compound, system, theory, remark, stable charge q between the valence and conduction band edges of a-InGaZnO4 [e]
Sn-for-Ga substitution near the interface of a-SiO2 capping a-InGaZnO4 (model 2), "d = 6.3 Å from interface 1 into a-InGaZnO4, local coordination 4 × O", HSE06, one site in one model; shallow levels aren't counted, 1
C on O's site with added H near the interface of amorphous HfO2 on amorphous InGaZnO4, 6.1 Å into the amorphous InGaZnO4 from interface 1, r2SCAN, one site in one model; shallow levels aren't counted; the passivant doesn't stay bonded at the defect; includes a wider rearrangement of the stack; its depth differs with its charge, 7
Ga_Al defect near the interface between amorphous Al2O3 and the amorphous InGaZnO4 beneath it, "d = 1.3 Å from interface 2 into a-Al2O3, local coordination 4 × O", HSE06, one site in one model; shallow levels aren't counted, 0.00